We ran LAK on r2SCAN geometries on 3C-SiC (F-43m) with Sb on 0.926% of the Si sites (4.5×10²⁰ cm⁻³) (periodic array of neutral dopants, at the undoped r2SCAN lattice, no spin-orbit coupling) (remark: not checked against measurements) and found that its theoretical bandgap of the undoped material is 2.135 eV.
We ran TASK on r2SCAN geometries on ZnO:Sc (P63mc, [Sc] = 2.6×10²¹ cm⁻³, 6.25% of Zn sites) (periodic dopants in charge state q = 0, undoped lattice parameters from r2SCAN, w/o SOC) (remark: not checked against measurements) and found that its theoretical bandgap of the undoped material is 2.068 eV.